Calculated properties

At the PW91 level, Sc$_{2}$Ge$_{2}$Te$_{5}$ (P$\bar{3}$m1) shows a m$_{e}$* of 0.50 m_e. According to DFT (PBE), a freestanding sheet of ordered In$_{0.75}$Ga$_{0.25}$Se (uniaxial strain of +4.8% in the sheet plane, transverse to the shortest primitive vector) has a m$_{e}$* of 0.17 m_e. At the DFT (PBE) level, cubic calcium hafnium oxide shows a m$_{e}$* of 0.52 m_e. According to DFT (PBE), scheelite-type silver pertechnetate (+3% [001] uniaxial strain) has a m$_{e}$* of 1.08 m_e.